Computed values

| formula | symmetry | theory | result |
|---|---|---|---|
| PrNiSi₂ (praseodymium nickel silicide) | #63 | PBE | theoretical density 6.02 g/cm^3; formation energy ΔEcp relative to the most competing phases -53 meV atom⁻¹; N(EF) 0.44 per eV per atom |
| SrIn4 | C2/m | r2SCAN | theoretical density 6.23 g/cm^3; formation energy ΔEcp relative to the most competing phases -14 meV atom⁻¹; cohesive energy 2.69 eV atom⁻¹; N(EF) 0.18 per eV per atom |